Q: What does PBEsol on r2SCAN geometries give for W migration by the vacancy mechanism in Mo3Si in Pm-3n (on Mo's site, paired with a vacancy of Mo) (remark: the same calculation in r2SCAN missed its lab check; an upper bound)?
A: The activation energy of diffusion at a fixed vacancy concentration is 3.20 eV.

Q: What does optB86b-vdW on r2SCAN geometries give for vacancy-assisted Pd migration in iridium oxide (IrO2) in P42/mnm, #136 (substitutional on the Ir site, paired with V_Ir) (remark: the same calculation in r2SCAN missed its lab check; a structure wasn't relaxed in its final electronic state)?
A: The activation energy of diffusion at a fixed vacancy concentration is 4.24 eV.

Q: What does PBEsol on r2SCAN geometries give for Rh migration by the vacancy mechanism in Ru2Al3 in I4/mmm (on Ru's site, paired with a vacancy of Ru) (remark: the same calculation in r2SCAN missed its lab check; an upper bound)?
A: The activation energy of diffusion at a fixed vacancy concentration is 3.15 eV.

Q: What does RPBE on r2SCAN geometries give for Cr migration by the vacancy mechanism in MoC in P-6m2 (on Mo's site, paired with a vacancy of Mo) (remark: the same calculation in r2SCAN missed its lab check)?
A: The activation energy of diffusion at a fixed vacancy concentration is 2.89 eV.

Q: What does RPBE on r2SCAN geometries give for Hf migration by the vacancy mechanism in Ti2CN in I41/amd (an ordered alloy, on Ti's site, paired with a vacancy of Ti) (remark: the same calculation in r2SCAN missed its lab check)?
A: The activation energy of diffusion at a fixed vacancy concentration is 4.22 eV.

Task: estimate the PBEsol on r2SCAN geometries result for vacancy-assisted Ca migration in hafnium carbide (HfC) in Fm-3m, #225 (substitutional on the Hf site, paired with V_Hf) (remark: the same calculation in r2SCAN missed its lab check; an upper bound; a lower path may be missing).
Answer: activation energy of diffusion at a fixed vacancy concentration 3.57 eV

Q: What does optB86b-vdW on r2SCAN geometries give for vacancy-assisted La migration in tantalum nitride (TaN) in P-6m2, #187 (substitutional on the Ta site, paired with V_Ta) (remark: the same calculation in r2SCAN missed its lab check; may not be converged with the cell's size; a structure wasn't relaxed in its final electronic state)?
A: The activation energy of diffusion at a fixed vacancy concentration is 2.36 eV.

Q: What does RPBE on r2SCAN geometries give for vacancy-assisted Ir migration in purple plague (AuAl2) in Fm-3m, #225 (substitutional on the Al site, paired with V_Al) (remark: the same calculation in r2SCAN missed its lab check)?
A: The activation energy of diffusion at a fixed vacancy concentration is 0.52 eV.

Q: What does RPBE on r2SCAN geometries give for vacancy-assisted Y migration in copper dialuminide (CuAl2) in I4/mcm, #140 (substitutional on the Al site, paired with V_Al) (remark: the same calculation in r2SCAN missed its lab check; an upper bound)?
A: The activation energy of diffusion at a fixed vacancy concentration is 0.56 eV.

Task: estimate the r2SCAN result for vacancy-assisted Sn migration in rhodium aluminide (RhAl) in Pm-3m, #221 (substitutional on the Al site, paired with V_Al) (remark: this method missed its lab check).
Answer: activation energy of diffusion at a fixed vacancy concentration 1.93 eV

Task: estimate the optB86b-vdW on r2SCAN geometries result for vacancy-assisted Na migration in ditungsten carbide (W2C) in P-31m, #162 (substitutional on the W site, paired with V_W) (remark: the same calculation in r2SCAN missed its lab check).
Answer: activation energy of diffusion at a fixed vacancy concentration 3.10 eV

Task: estimate the optB86b-vdW on r2SCAN geometries result for vacancy-assisted Sb migration in vanadium aluminum carbide (V2AlC) in P63/mmc, #194 (substitutional on the Al site, paired with V_Al) (remark: the same calculation in r2SCAN missed its lab check).
Answer: activation energy of diffusion at a fixed vacancy concentration 0.32 eV

Q: What does PBEsol on r2SCAN geometries give for vacancy-assisted Sb migration in titanium carbide (TiC) in Fm-3m, #225 (substitutional on the Ti site, paired with V_Ti) (remark: the same calculation in r2SCAN missed its lab check; a lower path may be missing)?
A: The activation energy of diffusion at a fixed vacancy concentration is 3.57 eV.

Task: estimate the RPBE on r2SCAN geometries result for Os migration by the vacancy mechanism in Mo3Al in Pm-3n (on Mo's site, paired with a vacancy of Mo) (remark: the same calculation in r2SCAN missed its lab check; an upper bound).
Answer: activation energy of diffusion at a fixed vacancy concentration 2.90 eV

Task: estimate the r2SCAN result for vacancy-assisted Ir migration in molybdenum mononitride (MoN) in Pnma, #62 (replacing molybdenum, paired with a molybdenum vacancy, with b < c < a) (remark: this method missed its lab check; the perfect host can distort, which makes this less sure).
Answer: activation energy of diffusion at a fixed vacancy concentration 2.12 eV

Q: What does r2SCAN give for vacancy-assisted Sc migration in nickel monoaluminide (NiAl) in Pm-3m, #221 (substitutional on the Ni site, paired with V_Ni) (remark: this method missed its lab check; an upper bound)?
A: The activation energy of diffusion at a fixed vacancy concentration is 2.65 eV.